Within r²SCAN+rVV10 on rescaled PBEsol geometries, the step along [1-210] (that of faces tilted towards (10-10)) on the (10-11) surface of Co (No. 194) (vicinal surface: (40-43), unreconstructed, step height: one layer, terrace width: 17.0 Å, terrace termination: short d12, edge termination: lowest PBEsol energy, min. CN: 8 (Co)) (remark: such dipoles came out smaller than the few measured ones) is found to have a step dipole moment per repeat unit (positive when it reduces the work function) of -0.013 D. Within RPBE on rescaled PBEsol geometries, the step along [1-10] on the (110) surface of MoSi2 (unreconstructed single-height step, C11b lattice, vicinal (3 3 -2) slab with 11.7 Å terraces, edge termination ranked second in PBEsol energy at midway μ, least coordinated atom Si (5 neighbours), no excess or deficit of atoms) (remark: such dipoles came out smaller than the few measured ones) is found to have a step dipole moment per repeat unit (positive when it reduces the work function) of -0.277 D. The step along [1-12] on the (110) surface of Rh (No. 225) (obtained from the unreconstructed stepped (13 11 -1) surface with single-layer steps and 13.1 Å terraces) was studied in RPBE on rescaled PBEsol geometries (remark: rough, as it depends on the slab's thickness; such dipoles came out smaller than the few measured ones), where its step dipole moment per repeat unit (positive when it reduces the work function) equals -0.014 D. Within r²SCAN+rVV10 on rescaled PBEsol geometries, the open step along [11-2] on the N-ended (111) surface of TiN (No. 225) ((7 11 9) vicinal, unreconstructed one-layer step, 13.4 Å wide terraces, next-to-lowest PBEsol energy edge termination at midpoint chemical potentials, least-coordinated N having 2 neighbours, no excess of either element) (remark: such dipoles came out smaller than the few measured ones) is found to have a step dipole moment per repeat unit (positive when it reduces the work function) of 0.836 D. The step along [-111] on the (211) surface of W (No. 229) (obtained from the unreconstructed stepped (734) surface with single-layer steps and 15.6 Å terraces) was studied in LDA on rescaled PBEsol geometries (remark: rough, as it depends on the slab's thickness; such dipoles came out smaller than the few measured ones), where its step dipole moment per repeat unit (positive when it reduces the work function) equals -0.028 D.